Calculated properties

DFT (HSE06) gives MgCrVO4 (Imma) an E<sub>g</sub> (HSE06 starting point for G₀W₀) of 2.66 eV.
DFT (HSE06) gives rhombohedral Ti<sub>2</sub>MnMgO<sub>6</sub> (R3) an E<sub>g</sub> (HSE06 starting point for G₀W₀) of 3.50 eV.
DFT (HSE06) predicts that wolframite-type MnMoO4 (P2/c) has an E<sub>g</sub> (HSE06 starting point for G₀W₀) of 2.52 eV.
DFT (HSE06) gives rhombohedral NiMg<sub>3</sub>O<sub>4</sub> (R-3m) (start: HSE06) an E<sub>g</sub> (HSE06 starting point for G₀W₀) of 5.19 eV.